First-principles data

RuCoLaSrO6 (space group Pc, no. 7) | r2SCAN+U | avg. Bader vol. (Sr) 15.4 Å^3 | avg. Bader vol. (La) 17.6 Å^3 | avg. Bader vol. (Co) 8.6 Å^3 | avg. Bader vol. (Ru) 9.6 Å^3 | avg. Bader vol. (O) 12.0 Å^3
CoIrAsO6 (space group P-31c) | HSE06 | magnitude of the largest Co magnetic moment within atomic spheres 2.62 μ_B | magnitude of the largest Ir magnetic moment within atomic spheres 0.84 μ_B
Ca2ScAlS5 (space group Cmc21) | r2SCAN | C11 133 GPa | C12 31.0 GPa | C13 22.1 GPa | C22 87.2 GPa | C23 44.7 GPa | C33 60.5 GPa
AlCr3 (space group Pm-3n, no. 223) | r2SCAN | mean Bader effective charge Q_B of Cr -0.05 e | mean Bader effective charge Q_B of Al 0.15 e
Sc4Se2S (space group Cmmm, no. 65) | r2SCAN | modulus of rigidity 43.5 GPa | elastic modulus 110 GPa | Poisson ratio 0.26 | theoretical density 4.14 g/cc | bulk modulus (K) 77.5 GPa | universal anisotropy index (5G_V/G_R + K_V/K_R − 6) 0.92
PrVGe3 (space group P63/mmc) | r2SCAN | Ge 4p electron count per atom (filled states) 2.8 | Ge 4p-band center vs. E_F (occupied states) -3.12 eV
FeCrNbTa (space group F-43m, no. 216) | r2SCAN | avg. Bader vol. (Ta) 15.5 Å^3 | avg. Bader vol. (Nb) 14.4 Å^3 | avg. Bader vol. (Cr) 13.3 Å^3 | avg. Bader vol. (Fe) 14.4 Å^3
Y2PoO2 (space group I4/mmm, no. 139) | HSE06 | calculated E_g (direct) 2.39 eV | bandgap calculated with spin–orbit coupling (SOC) 1.01 eV | calculated minimum vertical band gap in the presence of SOC 1.65 eV
TiP2S6 (space group P4_2/m, no. 84) | r2SCAN | Ti 3d electron count per atom (filled states) 2.6 | occupied Ti 3d band centre relative to the VBM -2.41 eV | P 3p electron count per atom (filled states) 2.9 | S 3p electron count per atom (filled states) 4.5 | occupied S 3p band centre relative to the VBM -2.70 eV
Cu2Nb3N (space group P4_132, no. 213) | r2SCAN | formation energy per atom -0.5 eV atom⁻¹
PtPd2ZnO6 (space group Cmmm, no. 65) | r2SCAN | formation energy per atom -0.8 eV atom⁻¹
CuSbP2O8 (space group P2_1/m, no. 11) | r2SCAN | incompressibility 40 GPa